Calculated properties

Task: estimate the DFT-HSE06 result for K3Cu2HP4O14 (space group P-1).
Answer: largest sphere-integrated Cu moment magnitude 0.79 μ_B

Q: What does DFT-HSE06 give for Sr2La2MgMnO8 (space group C2/m, no. 12)?
A: The largest sphere-integrated Mn moment magnitude is 2.54 μ_B.

Task: estimate the DFT-HSE06 result for CrHCl4 (space group C2/c).
Answer: largest sphere-integrated Cr moment magnitude 2.76 μ_B

Q: What does DFT-HSE06 give for RaPtCl5 (space group C2/c, no. 15)?
A: The largest sphere-integrated Pt moment magnitude is 0.22 μ_B.

Task: estimate the DFT-HSE06 result for GaTiV2O6 (space group R3, no. 146).
Answer: largest sphere-integrated V moment magnitude 2.04 μ_B

Task: estimate the DFT-HSE06 result for Fe2IrO6 (space group P42/mnm).
Answer: largest sphere-integrated Fe moment magnitude 3.93 μ_B, largest sphere-integrated Ir moment magnitude 1.10 μ_B and largest sphere-integrated O moment magnitude 0.14 μ_B

Q: What does DFT-HSE06 give for Eu2AmMoO6 (space group P-1)?
A: The largest sphere-integrated Eu moment magnitude is 6.50 μ_B, the largest sphere-integrated Am moment magnitude is 5.24 μ_B and the largest sphere-integrated Mo moment magnitude is 0.97 μ_B.

Task: estimate the DFT-HSE06 result for TiCl2F (space group Immm, no. 71).
Answer: largest sphere-integrated Ti moment magnitude 0.68 μ_B